Simulation summary

With r2SCAN+rVV10, we obtain for a neutral Te interstitial in Hf4InTe8 (space group R-3m) (52-atom cell) a density of states N(E) averaged over approximately E<sub>F</sub> ± 0.4 eV of 0.334 states/eV per atom.
With HISS, we obtain for intermetallic Ag<sub>4</sub>In<sub>5</sub> (space group C2/m, No. 12) a density of states N(E) averaged over approximately E<sub>F</sub> ± 0.4 eV of 0.266 states/eV per atom.
With SG4, we obtain for a neutral ruthenium vacancy (V<sub>Ru</sub>) in MgRuAs (magnesium ruthenium arsenide) (space group P4/nmm, No. 129) (supercell of 24 atoms) a density of states N(E) averaged over approximately E<sub>F</sub> ± 0.4 eV of 0.498 states/eV per atom.
Calculations on In3GaBi4 (space group P-43m) with r2SCAN+SOC yield a density of states N(E) averaged over approximately E<sub>F</sub> ± 0.4 eV of 0.396 states/eV per atom.
With r²SCAN, we obtain for a hafnium-on-lanthanum substitution (Hf<sub>La</sub>) (16-fold site) in intermetallic La<sub>3</sub>Ir<sub>7</sub>Pt<sub>2</sub> (space group C2/m, No. 12) (1-in-9 replacement) a density of states N(E) averaged over approximately E<sub>F</sub> ± 0.4 eV of 0.724 states/eV per atom.
Calculations on Ge substituting for Si (site 1 of 3) in Co2Ni3Si10 (space group I4/mmm) (10% Ge) with HSE06 yield a density of states N(E) averaged over approximately E<sub>F</sub> ± 0.4 eV of 0.135 states/eV per atom.
Calculations on a neutral Al-on-W antisite in Ti2WAl (space group P4/mmm) (32-atom cell) with HSE06 yield a density of states N(E) averaged over approximately E<sub>F</sub> ± 0.4 eV of 0.420 states/eV per atom.
Calculations on GeLa<sub>2</sub>Ni<sub>4</sub>P<sub>3</sub> (space group P-4m2, No. 115) with LDA yield a density of states N(E) averaged over approximately E<sub>F</sub> ± 0.4 eV of 0.540 states/eV per atom.
Calculations on a neutral Ti-on-Pd antisite in TiCoPdGa (space group I-4m2) (32-atom cell) with HSE06 yield a density of states N(E) averaged over approximately E<sub>F</sub> ± 0.4 eV of 0.290 states/eV per atom.
With HSE06, we obtain for intermetallic Mn<sub>6</sub>Ga<sub>5</sub>Al (space group Cmmm, No. 65) a density of states N(E) averaged over approximately E<sub>F</sub> ± 0.4 eV of 0.374 states/eV per atom, a spin polarization around the Fermi energy of -39.35 % and a max. atomic spin moment m<sub>s</sub> of 3.758 μB.
Calculations on BaSrIr2Rh4In8 (space group P2/m) with PBEsol yield a density of states N(E) averaged over approximately E<sub>F</sub> ± 0.4 eV of 0.526 states/eV per atom, a G<sub>H</sub> of 41.94 GPa, a Young's modulus (Voigt–Reuss–Hill average) of 106.5 GPa, a highest Gamma-point phonon wavenumber of the calculated cell of 210.3 cm-1, an alloy formation enthalpy from the R-3m parent compounds BaIrRh<sub>2</sub>In<sub>4</sub> and SrIrRh<sub>2</sub>In<sub>4</sub> of 1.292 meV/atom and a ν<sub>H</sub> of 0.269.
Calculations on a tungsten-on-titanium substitution (W<sub>Ti</sub>) (11-fold site) in intermetallic Ti<sub>2</sub>Sn (space group P6<sub>3</sub>/mmc, No. 194) (1-in-24 replacement) with SCAN+rVV10 yield a density of states N(E) averaged over approximately E<sub>F</sub> ± 0.4 eV of 0.875 states/eV per atom.
With HSE12, we obtain for intermetallic TaRhAl<sub>2</sub> (space group P4/mmm, No. 123) a density of states N(E) averaged over approximately E<sub>F</sub> ± 0.4 eV of 0.213 states/eV per atom.
With r²SCAN, we obtain for a neutral barium vacancy (V<sub>Ba</sub>) (10-fold site) in Ba<sub>2</sub>As (barium arsenide) (space group Pnma, No. 62) (supercell of 24 atoms) a density of states N(E) averaged over approximately E<sub>F</sub> ± 0.4 eV of 0.736 states/eV per atom.
Calculations on V2Al3 (space group P4132) with OFR2 yield a density of states N(E) averaged over approximately E<sub>F</sub> ± 0.4 eV of 0.854 states/eV per atom.
With PBEsol, we obtain for a neutral Ag-on-Au antisite (site 3 of 3) in La2Au4AgGe3 (space group P-4m2) (30-atom cell) a density of states N(E) averaged over approximately E<sub>F</sub> ± 0.4 eV of 0.443 states/eV per atom.
Calculations on TaCo2 (space group Fd-3m) with PBEsol yield a density of states N(E) averaged over approximately E<sub>F</sub> ± 0.4 eV of 1.396 states/eV per atom, a spin polarization around the Fermi energy of -10.49 % and a max. atomic spin moment m<sub>s</sub> of 0.308 μB.
Calculations on intermetallic Zr<sub>3</sub>Fe<sub>2</sub>Cu (space group P4/mmm, No. 123) with LDA yield a density of states N(E) averaged over approximately E<sub>F</sub> ± 0.4 eV of 0.826 states/eV per atom.
With PBEsol, we obtain for intermetallic Fe<sub>8</sub>Al (space group I4/mmm, No. 139) a density of states N(E) averaged over approximately E<sub>F</sub> ± 0.4 eV of 1.004 states/eV per atom, a spin polarization around the Fermi energy of 25.42 % and a max. atomic spin moment m<sub>s</sub> of 2.140 μB.
Calculations on a neutral palladium vacancy (V<sub>Pd</sub>) (next to 2 Ag and 6 Sn) in intermetallic Pd<sub>2</sub>AuAgSn<sub>4</sub> (space group P2/m, No. 10) (supercell of 32 atoms) with HSE06 yield a density of states N(E) averaged over approximately E<sub>F</sub> ± 0.4 eV of 0.323 states/eV per atom.
With HISS, we obtain for a neutral cobalt interstitial (Co<sub>i</sub>) in intermetallic LaCoNi (space group P-6m2, No. 187) (supercell of 24 atoms) (remark: doubtful: the average over energy may be far from the value at the Fermi level itself, and can even change the other way) a density of states N(E) averaged over approximately E<sub>F</sub> ± 0.4 eV of 0.371 states/eV per atom.
Calculations on ZrWN (zirconium tungsten nitride) (space group P4/nmm, No. 129) with MS0 yield a density of states N(E) averaged over approximately E<sub>F</sub> ± 0.4 eV of 0.860 states/eV per atom.
With PBEsol+SOC, we obtain for a neutral neptunium vacancy (V<sub>Np</sub>) in CuNpOP (space group P4/nmm, No. 129) (supercell of 32 atoms) a density of states N(E) averaged over approximately E<sub>F</sub> ± 0.4 eV of 1.051 states/eV per atom, a net spin magnetization integrated over the cell of 15.6 μB, a max. atomic spin moment m<sub>s</sub> of 2.494 μB and a largest magnitude of the atomic orbital moment μ<sub>L</sub> of 2.205 μB.
Calculations on a neutral B vacancy in BaRu2BP (space group I4mm) (25-atom cell) with PBEsol yield a density of states N(E) averaged over approximately E<sub>F</sub> ± 0.4 eV of 0.563 states/eV per atom.